r2SCAN meta-GGA run on cadmium(II) selenide [P6_3mc], mode I cleavage on (10-10), wurtzite structure, cut between atomic planes 2.50 Å apart, with Cd and Se outermost on both sides (remark: on a k-mesh that may miss the band edges) finished: calculated band gap (at a rigid opening of 0.15 Å) = 1.06 eV, calculated band gap (at a rigid opening of 0.3 Å) = 1.04 eV, calculated band gap (at a rigid opening of 0.45 Å) = 1.01 eV, calculated band gap (at a rigid opening of 0.51 Å) = 0.99 eV, calculated band gap (at a rigid opening of 0.6 Å) = 0.97 eV, calculated band gap (at a rigid opening of 0.8 Å) = 0.93 eV